First-principles data

Q: What does r2SCAN+rVV10 give for the (021) surface of Sc3BO6 [Pnma]?
A: The specific surface energy is 1.58 J m-2.

Task: estimate the DFT (r2SCAN) result for the (100) surface of NpPd3 [Pm-3m].
Answer: specific surface energy 1.64 J m-2